Compound, Case, Method, Remark, Isotropic HFCC of ¹⁰¹Ru [MHz], ¹⁰¹Ru anisotropic hyperfine constant b (A∥ = a + 2b) [MHz]
rutile (TiO2), "Ru_Ti defect, charge 0, spin 1, about D2h symmetry, nucleus: Ru with 6 O at 1.94 to 2.00 Å, part of the defect and with the most spin", PBEsol on HSE06 geometries, "transition-metal guests' couplings missed their lab check; the orbital term is left out, and may be large", 48.1, -15.2
4H-SiC, "Ru_Si defect, 4H polytype, charge -1, spin 1/2, on the hexagonal site of Si, about Cs symmetry, nucleus: Ru with 4 C at 2.00 to 2.07 Å, part of the defect and with the most spin", HSE, "transition-metal guests' couplings missed their lab check; the orbital term is left out, and may be large", 24.1, -29.6
antiferrodistortive TiSrO3, "Ru_Ti defect, charge +1, spin 3/2, about C1 symmetry, nucleus: Ru with 6 O at 1.90 to 1.96 Å, part of the defect and with the most spin", HSE, "transition-metal guests' couplings missed their lab check; some of the distortion may be the host's own; the orbital term is left out, and may be large", 69.0, 0.09
rutile GeO2, "Ru_Ge defect, charge +1, spin 3/2, about D2h symmetry, nucleus: Ru with 6 O at 1.91 to 1.94 Å, part of the defect and with the most spin", DD-PBE0 on HSE06 geometries, "transition-metal guests' couplings missed their lab check; the orbital term is left out, and may be large", 67.0, -1.89